Crystal & System & Method & Remark & Result \\
\hline
an adlayer of SiH3 on Si-terminated C54-TiSi2(111) & 1.36 nm² cell & RPBE//rev-vdW-DF2 & not checked against measurements; the surface itself rearranges; at best metastable in rev-vdW-DF2 & average formation energy per adsorbed species at 8.8 per square nanometre, relative to SiH$_4$ and H$_2$ in the gas phase 0.30 eV \\
formation of rearranged O$_2$CH⁺ from Li(O$_2$CH) by electron impact in the gas phase (other products: Li + 2e⁻) & - & CCSD(T)//ωB97X-D3(BJ) & not checked against measurements & thermochemical reaction threshold ΔE(0 K) 12.88 eV \\
oxidation of Si(GeH$_3$)(SiH$_3$)(OH)-SiH$_3$ (a cluster analogue of SiGe) at its Si-Si linkage by H$_2$O$_2$ in aqueous media & 3 further explicit waters, etchant at 1 mol/L, multistep oxidation & r2SCAN-D4/SMD//B3LYP-D4 & this method missed its lab check; in ωB97M-V/SMD it lies below a neighboring minimum, so is no barrier from that side & free energy of TS1 (Si–O formation with H transfer) relative to the isolated reactants at 25 °C 57.7 kJ/mol \\
aqueous cleavage of the Hf-N bond of Hf(NH2)3-NHHf(NH2)3 (a cluster model of a nitrogen-rich nitride of Hf) by H2O2 (keeping its O-O bond) & 3 further explicit waters, etchant at 1 mol/L, a path on which the metal first binds the new group & ωB97M-V/SMD//B3LYP-D4 & this method missed its lab check; the change with temperature is unreliable; rough, as its top isn't a saddle; the metal has fewer neighbors than in many solids, so may react far more easily than its film; the metal may hold too few waters; ωB97M-V's barriers on metals are below measured ones; forms with a further bridge, which can be much lower, were left out & maximum Gibbs energy rise from the reactants or any on- or off-path minimum to a later transition state at 80 °C 49.7 kJ/mol; common logarithm of the transition-state theory (TST) rate per bond per second in 1 molar etchant at 80 °C 5.5 \\
FSG (SiOF) with 7 at.% F (modeled as Si$_{36}$F$_8$O$_{68}$) & reaction Si-O + HF → Si-F + H-O of one molecule with one Si-O bond, at one 1.62 Å bond picked as typical, with the attacked Si bonded to 4 O, and the leaving O to 2 Si at an angle of 150° to the bond & rev-vdW-DF2 on r2SCAN+rVV10 geometries & barely checked against measurements; the glass is a bond-switching model; probably about 0.2 eV too low, to judge by coupled cluster on molecules & E(TS) − E(free molecule) − E(empty glass) 1.06 eV; reaction barrier measured from the molecule's most stable state beside the bond 1.28 eV \\
an antiparallel bilayer of PtS2 in AbC AcB stacking & at +2% biaxial strain, sites lettered from the bottom, anions in capitals & optB86b-vdW & not checked against measurements; sensitive to the choice of valence shells & interlayer distance between facing atomic planes 2.751 angstrom \\
GaN capped with Si$_3$N$_4$ on its polar surfaces & Si atom (bonded to 4 N at 1.74 to 1.91 Å; 4.0 Å from the defect's centre; 2.2 Å into the amorphous Si3N4 from the interface at the Ga face (0001) of GaN) at a Ga dangling bond (backed by three N) (charge +1; 1.1 Å into the GaN from the interface at the Ga face (0001) of GaN) in a stack & PBEsol ΔSCF on HSE06 geometries & atoms' shifts narrowly missed their lab check; one small model of the interface; the frozen core made Si's shifts 12% too large in test molecules & Si 2p core-level shift (CLS) referenced to the same atom in the defect-free cell 0.33 eV; contribution of initial-state effects to the silicon 2p XPS shift compared with the same atom without the defect 0.25 eV; final-state contribution to the Si 2p core-level shift relative to the same atom without the defect 0.08 eV \\
amorphous In-Ga-Zn-O (In:Ga:Zn = 5:1:3) & Ga atom (bonded to 5 O; 3.26 Å from the defect) at interstitial H (charge +1; as a hydroxyl; nearest metals In at 2.5 Å, In at 2.7 Å, Zn at 2.8 Å, In at 2.9 Å and In at 3.0 Å) & LAK on r2SCAN geometries & such values missed their lab check; a learned potential made the glass & gallium-71 quadrupolar coupling C_Q -26.0 MHz \\
reaction N(CH3)2* + N2H4* → HN(CH3)2* + NH2NH* on Mo/N-terminated β-Mo2N(001) & - & RPBE//rev-vdW-DF2 & not checked against measurements & energy change of the surface reaction, each species adsorbed on its own -0.66 eV \\
wurtzite GaN with B on 16.7% of the cation sites & (0001) film at +2% biaxial strain, one quasi-random Ga40B8N48 cell, lowest unconstrained path found for polarization reversal in 48 formula units & PBEsol & not checked against measurements & barrier height for polarization switching 95.2 meV per formula unit \\
amorphous In-Ga-Zn oxide (In:Ga:Zn = 1:1:2) & In atom (bonded to 6 O; 3.39 Å from the defect) at an O vacancy (charge 0; the missing O was bonded to 1 In, 1 Ga and 2 Zn; nearest metals Ga at 1.7 Å, Zn at 1.7 Å, In at 1.8 Å, Zn at 2.3 Å and In at 3.4 Å) & r2SCAN & not checked against measurements; a learned potential made the glass; with the core hole its sign may differ & In 1s BE shift (initial state only) vs. mean In BE of the defect-free film 0.01 eV; initial-state ΔBE(In 1s) vs. the same atom without the defect 0.12 eV \\
otherwise H-terminated Si(110) & band of the Si-H stretch of SiH bonded to Ge and two Si (one mode per cell) at the reacting site after the step SiH4(g) → SiH3* + H* (at two bonded surface atoms (bare Ge and bare Ge)), 1.3 nm² cell & r2SCAN+rVV10 & not checked against measurements; this method's intensities are noisy on Si and Ge, and weak ones by twofold or more; the product may have lower forms & IR intensity per cell from the dynamic dipole normal to the surface 7.7 km/mol \\